First-principles data

According to r2SCAN+rVV10, a Cl atom (bonded to 3 Ru of the surface) of reacted HCl (split into Cl (on Ru) and H (on Ru)) on Ru(0001), with a quarter layer of O in hcp hollows (2×2) (coverage 0.99 per nm²) (remark: other products may be lower) has a d_min(Cl_ads–Ru_surf) of 2.45 Å, a longest adsorbate–surface Cl–Ru bond of 2.51 Å and a Δz above the uppermost heavy atom of the adsorbate-free surface of 0.8 Å.